With rev-vdW-DF2, we obtain for the reaction CH3CH2C(C)O* + O* → CH3CHC(C)O* + OH* on the Mo(321) surface (remark: this method missed its lab check) a ΔE‡ from the separately adsorbed reactants of 1.31 eV.

Calculations on the CO⁺ + InF3 + 2e⁻ fragmentation channel of gas-phase InF3(CO) under electron impact with ωB97M-V//ωB97X-D3(BJ) (remark: not checked against measurements) yield a thermodynamic threshold energy at 0 K of 14.68 eV.

With r2SCAN+rVV10, we obtain for one NH3 molecule in amorphous SiO2 of low density (at one cell's bottleneck, centred 2.79 Å from the nearest atom of the undisturbed glass, closest contact H to O 2.28 Å) (remark: not checked against measurements; the glass is a bond-switching model; what the saddle joins is unconfirmed; the top is approximate, as no saddle converged) an overall permeation barrier along the optimal minimum-energy path (MEP) through the glass, referenced to the isolated gas species of -0.22 eV, an energy barrier for diffusion along the easiest path through the glass (highest point minus lowest-energy site) of 0.78 eV and a ZPE correction to the activation energy of permeation of 0.06 eV.

With r2SCAN on r2SCAN+rVV10 geometries, we obtain for a Cl atom (bonded to Ta, and to Zn of the surface) of intact adsorbed TaCl5 on clean surface of InGaZnO4 in the amorphous phase (coverage 0.86 per nm²) (remark: one small patch, and a learned potential made the glass; partly dissociated, with a bond stretched by over 18%; a bond of the surface opens) a ground-state QTAIM charge of Cl of -0.64 e, a final-state Bader charge of Cl, including the core-hole charge of 0.02 e and a screening electrons gained by the adsorbate with the core hole (Bader count, which overstates charge transfer) of 0.18.

Calculations on the aqueous conversion of [Y(C2H4NO2)(H2O)6]²⁺ (dodecahedral, singlet, ligand bound by 1 amine N and 1 carboxyl O) to [Y(C2H4NO2)(H2O)7]²⁺ (capped square antiprismatic, singlet, ligand bound by 1 amine N and 1 carboxyl O) (balanced by liquid water; ligand, in any protonation state: glycinate) with ωB97M-V/SMD//B3LYP-D4 with no outer waters (remark: not checked against measurements) yield a ΔG°(25 °C) of 15.8 kJ mol⁻¹.

Calculations on the point defect Br_O in bixbyite In2O3 in Ia-3 (in its lowest form at each charge) with DD-r2SCAN (remark: not checked against measurements) yield an E(3+/2+) - E_VBM of 0.56 eV, a pressure coefficient of ε(+3/+2) − EV of -15 meV/GPa and a pressure coefficient of EC − ε(+3/+2) of 51 meV/GPa.

Calculations on 1T-PtSe2 monolayer, free-standing, with one top-side Se point vacancy and one Hf atom (where it lands from below) with r2SCAN+rVV10 (remark: this method missed its lab check) yield a z (mid-plane of the sheet = 0) of -2.32 angstrom.

With transition-state theory on optB88-vdW//r2SCAN+rVV10, we obtain for tetrakis(dimethylamido)hafnium adsorbed on a full inhibitor layer of 3-hexyne (bound by hexyne → C6H9* + H*; 2.6 per nm²) on clean (001) surface of C54-type TiSi2 (1.57 nm² cell) (remark: not checked against measurements; the slab has a lower form; with estimated vibrations) a base-10 logarithm of the rate constant for desorption of the intact molecule in s⁻¹ at 150 °C of 10.5 and a base-10 logarithm of the rate constant for desorption of the intact molecule in s⁻¹ at 250 °C of 12.2.

Calculations on tantalum on the lithium sublattice at the 180-degree (11-20) domain wall in R3c-phase LiTaO3 (the Y wall, charge +4, defect at (0.25, 0.25, 0.25) of the non-polar parent's rhombohedral cell, one defect per 81 Å² of wall) with HSE06 on r2SCAN+rVV10 geometries (remark: not checked against measurements; the periodic cell distorts the wall's potential step; uncorrected for its images' field, which can attract the wall) yield a domain-wall step barrier through the defect, easier direction of 1.268 eV, a harder-direction activation barrier for a domain-wall step across the defect of 1.282 eV, a highest overall energy barrier for domain-wall motion past the defect in the easier direction of 1.282 eV and an overall DW propagation barrier across the defect site (harder direction) of 1.315 eV.

With rev-vdW-DF2, we obtain for the reaction SiH2I* → SiHI* + H* on Si-terminated hexagonal MoSi2(10-11) (remark: not checked against measurements; the surface itself rearranges) a reaction energy relative to isolated adsorbed species, without coadsorbate interactions of -0.55 eV.

Calculations on the gas-phase reaction AlH2(tBu) → AlH2 + tBu with r2SCAN-D4//PBE0-D3(BJ) (remark: not checked against measurements) yield a bond dissociation enthalpy at 298 K of 251.2 kJ mol⁻¹.

With dielectric-dependent range-separated hybrid r2SCAN, we obtain for Cl substituting for S in free-standing monolayer 1T-PtS2 (remark: such values missed their lab check) an E(+/0) - E_VBM of 1.56 eV, an E_CBM - E(+/0) of 1.60 eV, a defect level ε(+1/0) with respect to the vacuum level of -5.70 eV, an E(0/−) - E_VBM of 2.61 eV, an E_CBM - E(0/−) of 0.55 eV and a defect level ε(0/-1) with respect to the vacuum level of -4.66 eV.

With HSE06, we obtain for substitutional N on an O site near the amorphous Al2O3/amorphous InGaZnO4 interface (0.2 Å into the amorphous InGaZnO4 from interface 1) (remark: one site in one model; the glass itself may hold the carrier; includes a wider rearrangement of the stack; this method missed its lab check) a (+4/+2) charge transition level above the a-InGaZnO4 VBM of 1.83 eV, a (+2/0) charge transition level above the a-InGaZnO4 VBM of 2.34 eV and a (+2/-1) charge transition level above the a-InGaZnO4 VBM of 2.29 eV.

With r2SCAN+rVV10, we obtain for the reaction Si-O + H2O → Si-OH + H-O of one molecule with one Si-O bond in amorphous Si44O66 (SiOₓ, x = 1.5) (at one 1.64 Å bond picked as typical, with the attacked Si bonded to 4 O, and the leaving O to 2 Si at an angle of 124° to the bond, at the transition state) (remark: the glass is a bond-switching model; the highest of 2 saddles; a higher saddle may lie on the way) an imag. freq. (rest of host fixed) of 931 cm⁻¹, an internuclear distance r between the attacked silicon and the leaving oxygen of 1.83 angstrom, a Si(attacked)–O(molecule) distance of 1.83 angstrom, a separation between the incoming molecule's O and the transferred H of 1.34 angstrom and an interatomic distance between the departing O and the migrating H of 1.14 angstrom.

With transition-state theory on r2SCAN+rVV10, we obtain for the reaction Si-CH3 + HCl → Si-Cl + CH4 of one molecule with one Si-CH3 bond in porous organosilicate glass (SiCOH) with two methyl groups to three Si (modelled as Si27C18O45H54) (at one 1.83 Å bond picked as typical, with the attacked Si bonded to 3 O and 1 C, and the leaving C to 3 H and 1 Si at angles of 110°, 111° and 111° to the bond) (remark: not checked against measurements; the glass is a bond-switching model; no tunnelling or back reaction) a log10 of the frequency factor in s⁻¹ at 25 °C, zero-point term included of 12.0, a common logarithm of the rate constant in s⁻¹ at T = 400 °C, given a molecule neighboring the bond of -3.2, a log10 of the reaction rate per bond in s⁻¹ at 400 °C, in equilibrium with the gas at 1 bar of -7.1, a log10 of the frequency factor in s⁻¹ at 400 °C, zero-point term included of 11.9, a common logarithm of the rate constant in s⁻¹ at T = 900 °C, given a molecule neighboring the bond of 3.2 and a log10 of the reaction rate per bond in s⁻¹ at 900 °C, in equilibrium with the gas at 1 bar of -1.7.

With PBEsol on HSE06 geometries, we obtain for the point defect Ge_N in aluminum nitride (AlN) (charge +1, spin 1, about Cs symmetry, nucleus: Al with 4 N at 1.86 to 2.28 Å and 1 Ge at 2.42 Å, 2.42 Å from the atom with the most spin) (remark: the isotropic part lacks core polarization) a ²⁷Al isotropic hyperfine coupling constant of 0.50 MHz and a b(²⁷Al) = (A∥ − A_iso)/2 of 5.99 MHz.